When Ir on Hf's site in monoclinic HfO2 [P21/c] (net spin 0 μB at charge -5 and 1 μB at charge -6, in a metastable form at charge -5) is calculated with HISS (remark: the same atoms are lower as another defect; an unsure charge correction; the host also self-traps holes; such values missed their lab check), the emission FWHM at 0 K for hole capture in charge state -6 is 0.46 eV.

When a Co atom occupying a Si lattice site in 4H-silicon carbide (at the h site of Si, total magnetic moment 4 μ_B for q = -1 and 3 μ_B for q = -2) is calculated with HISS (remark: the spin is unsure; such values missed their lab check), the emission linewidth at 0 K for electron capture by the -1 charge state is 0.39 eV and the emission FWHM at 0 K for hole capture in charge state -2 is 0.39 eV.